Calculated properties

| crystal | case | functional | remark | difference in vacancy-mediated diffusion activation energy from Ti self-diffusion, taken as barrier difference less vacancy binding energy [eV] |
|---|---|---|---|---|
| Nb_Ti substitutional defect in amorphous Ti42Si8N50 | site average | RPBE on r²SCAN geometries | not checked against measurements; a learned potential made the glass; other atoms move most in some hops; sites were chosen for an easy hop of the host's atom | 0.22 |